Computed values

| formula | space group | method | volume [Å³ per atom] |
|---|---|---|---|
| MgIrZn₂ intermetallic | P4/mmm, tetragonal | LDA+SOC | 13.9 |